{"formula": "L12 Ni3Pd", "xc": "WC", "remark": "doubtful", "density of states within about 0.2 eV of the Fermi level [states/eV per atom]": 1.593, "mean Fermi velocity [10⁵ m/s]": 2.390}
{"formula": "B2 BeNi", "xc": "DFT-r2SCAN", "density of states within about 0.2 eV of the Fermi level [states/eV per atom]": 0.452, "mean Fermi velocity [10⁵ m/s]": 4.510}
{"formula": "titanium vanadium tungsten carbide Ti3VWC5", "sg": "R3m, rhombohedral", "case": "+4.5% shear strain between [0001] and [1-100]", "xc": "DFT-PBE", "density of states within about 0.2 eV of the Fermi level [states/eV per atom]": 0.400, "energy relative to the unstrained cell [meV/atom]": 13.23, "shear stress [GPa]": 9.442}
{"formula": "vanadium iron nitride VFe3N", "sg": "P4/mmm, tetragonal", "case": "-0.5% biaxial strain in the (110) plane", "xc": "DFT-r2SCAN", "remark": "doubtful", "density of states within about 0.2 eV of the Fermi level [states/eV per atom]": 0.908, "spin polarisation near the Fermi level [%]": -54.56, "largest spin moment on one atom [μB]": 2.761}
{"formula": "monoclinic BaBiO3", "sg": "C2/m, monoclinic", "case": "+2.4% biaxial strain in the (010) plane", "xc": "DFT-PBEsol", "density of states within about 0.2 eV of the Fermi level [states/eV per atom]": 0.036, "energy relative to the unstrained cell [meV/atom]": 11.43, "mean in-plane stress, positive in tension [GPa]": 4.702}
{"formula": "tantalum niobium sulfide TaNbS5", "sg": "Amm2, orthorhombic", "xc": "DFT-PBE", "density of states within about 0.2 eV of the Fermi level [states/eV per atom]": 0.583}
{"formula": "BaPd2As2", "sg": "P4/mmm", "xc": "DFT-PBE", "density of states within about 0.2 eV of the Fermi level [states/eV per atom]": 0.406}
{"formula": "iridium manganese antimonide IrMnSb", "sg": "F-43m, cubic", "case": "on the lattice of NiMnSb", "xc": "DFT-PBE", "density of states within about 0.2 eV of the Fermi level [states/eV per atom]": 0.352, "mean Fermi velocity [10⁵ m/s]": 4.840, "spin polarisation near the Fermi level [%]": 96.78, "largest spin moment on one atom [μB]": 3.038}
{"formula": "strontium ruthenium niobium oxide Sr2RuNbO6", "sg": "P4/mmm, tetragonal", "xc": "PW91", "density of states within about 0.2 eV of the Fermi level [states/eV per atom]": 0.248, "spin polarisation near the Fermi level [%]": -43.04, "largest spin moment on one atom [μB]": 0.873}
{"formula": "strontium titanium niobium oxide Sr2TiNbO6", "sg": "P4/mmm, tetragonal", "case": "-2% biaxial strain in the (001) plane", "xc": "DFT-r2SCAN", "density of states within about 0.2 eV of the Fermi level [states/eV per atom]": 0.195}
{"formula": "ordered Ta0.75Nb0.25N", "sg": "Pmm2, orthorhombic", "xc": "DFT-PBEsol", "density of states within about 0.2 eV of the Fermi level [states/eV per atom]": 0.046}
{"formula": "NbRu", "sg": "P4/mmm", "case": "at 3 GPa", "xc": "DFT-PBE", "density of states within about 0.2 eV of the Fermi level [states/eV per atom]": 1.185, "mean Fermi velocity [10⁵ m/s]": 4.558}
{"formula": "A15 V3Ga", "sg": "Pm-3n, cubic", "case": "+3.6% shear strain between [001] and [110]", "xc": "DFT-PBE", "density of states within about 0.2 eV of the Fermi level [states/eV per atom]": 1.770, "spin polarisation near the Fermi level [%]": -3.38, "largest spin moment on one atom [μB]": 0.148, "energy relative to the unstrained cell [meV/atom]": 0.769, "shear stress [GPa]": 0.517}
{"formula": "WMoCuAl5 intermetallic", "sg": "P4/mmm, tetragonal", "case": "-0.8% biaxial strain in the (001) plane", "xc": "DFT-PBE", "remark": "doubtful", "density of states within about 0.2 eV of the Fermi level [states/eV per atom]": 0.128, "mean in-plane stress, positive in tension [GPa]": -2.990}
{"formula": "Janus PtSSe", "xc": "MS2", "remark": "doubtful", "density of states within about 0.2 eV of the Fermi level [states/eV per atom]": 0.097}
{"formula": "dyscrasite (Ag3Sb)", "sg": "Pmm2, orthorhombic", "case": "-2% uniaxial strain along [001]", "xc": "DFT-PBEsol", "density of states within about 0.2 eV of the Fermi level [states/eV per atom]": 0.287, "mean Fermi velocity [10⁵ m/s]": 9.400, "energy relative to the unstrained cell [meV/atom]": 1.380, "uniaxial stress, positive in tension [GPa]": -1.019}
{"formula": "molybdenum cobalt nickel silicide MoCoNiSi6", "sg": "P3m1, trigonal", "xc": "DFT-PBEsol", "density of states within about 0.2 eV of the Fermi level [states/eV per atom]": 0.314}
{"formula": "AlB2-type TaB2", "xc": "DFT-PBEsol", "density of states within about 0.2 eV of the Fermi level [states/eV per atom]": 0.335, "mean Fermi velocity [10⁵ m/s]": 8.654}
{"formula": "TlGeN2", "sg": "P6_3/mmc, hexagonal", "case": "at 6 GPa", "xc": "LAK", "density of states within about 0.2 eV of the Fermi level [states/eV per atom]": 0.330}
{"formula": "La2CdMoO6", "sg": "R-3", "case": "-2% biaxial strain in the (0001) plane", "xc": "DFT-PBEsol", "density of states within about 0.2 eV of the Fermi level [states/eV per atom]": 0.429, "spin polarisation near the Fermi level [%]": 100, "largest spin moment on one atom [μB]": 0.939, "energy relative to the unstrained cell [meV/atom]": 10.24, "mean in-plane stress, positive in tension [GPa]": -5.597}
{"formula": "SbI2", "case": "two-dimensional structure", "xc": "DFT-PBEsol", "density of states within about 0.2 eV of the Fermi level [states/eV per atom]": 0.449}
{"formula": "molybdenum rhenium sulfide MoReS4", "case": "two-dimensional structure, -0.5% uniaxial strain in its plane, at right angles to a shortest lattice vector", "xc": "DFT-PBE", "density of states within about 0.2 eV of the Fermi level [states/eV per atom]": 0.558, "energy relative to the unstrained cell [meV/atom]": 0.209, "uniaxial stress, positive in tension [N/m]": -0.428}
{"formula": "ZnCuS2", "sg": "P4/nmm", "case": "at 2 GPa", "xc": "rVV10", "density of states within about 0.2 eV of the Fermi level [states/eV per atom]": 0.408}
{"formula": "PtNiCu4Ga4 intermetallic", "sg": "P4mm, tetragonal", "xc": "DFT-r2SCAN", "remark": "doubtful: the k-mesh, or the interpolation on it, may be too coarse", "density of states within about 0.2 eV of the Fermi level [states/eV per atom]": 0.409}
{"formula": "ordered Ba0.5Sr0.5VO3", "sg": "P-6m2, hexagonal", "xc": "DFT-PBE", "remark": "doubtful", "density of states within about 0.2 eV of the Fermi level [states/eV per atom]": 0.446, "spin polarisation near the Fermi level [%]": 77.48}
{"formula": "Mg2GeHgO4", "sg": "R3m, rhombohedral", "xc": "DFT-r2SCAN", "density of states within about 0.2 eV of the Fermi level [states/eV per atom]": 0.230}
{"formula": "hafnium titanium niobium nitride HfTi2Nb2N5", "sg": "R-3m, rhombohedral", "case": "-2.4% uniaxial strain along [11-20]", "xc": "DFT-PBEsol", "density of states within about 0.2 eV of the Fermi level [states/eV per atom]": 0.356, "energy relative to the unstrained cell [meV/atom]": 8.157, "uniaxial stress, positive in tension [GPa]": -10.41}
{"formula": "Cd5Ga3", "sg": "Pmmm", "case": "+2% biaxial strain in the (010) plane", "xc": "vdW-DF-C09", "remark": "doubtful", "density of states within about 0.2 eV of the Fermi level [states/eV per atom]": 0.335}
{"formula": "titanium niobium nitride TiNbN2", "sg": "P4/mmm, tetragonal", "xc": "DFT-r2SCAN", "density of states within about 0.2 eV of the Fermi level [states/eV per atom]": 0.439, "mean Fermi velocity [10⁵ m/s]": 8.278}
{"formula": "FeCo2Pt intermetallic", "sg": "Fm-3m, cubic", "case": "on the lattice of FeCo2Ge", "xc": "DFT (LDA)", "density of states within about 0.2 eV of the Fermi level [states/eV per atom]": 1.561, "mean Fermi velocity [10⁵ m/s]": 2.144, "spin polarisation near the Fermi level [%]": -47.12, "largest spin moment on one atom [μB]": 2.428}
{"formula": "zirconium tin selenide ZrSnSe4", "case": "two-dimensional structure, -0.8% biaxial strain in its plane", "xc": "DFT (LDA)", "density of states within about 0.2 eV of the Fermi level [states/eV per atom]": 0.200, "energy relative to the unstrained cell [meV/atom]": 1.340, "mean in-plane stress, positive in tension [N/m]": -0.629}
{"formula": "Heusler ZnCo2Ge", "case": "on the lattice of MnCo2Ge", "xc": "DFT-PBEsol", "density of states within about 0.2 eV of the Fermi level [states/eV per atom]": 0.656, "mean Fermi velocity [10⁵ m/s]": 2.615, "largest spin moment on one atom [μB]": 0.001, "Drude plasma energy (mean over directions) [eV]": 4.291, "resistivity times mean free path, ρλ (mean over directions) [10⁻¹⁶ Ω m²]": 12.59}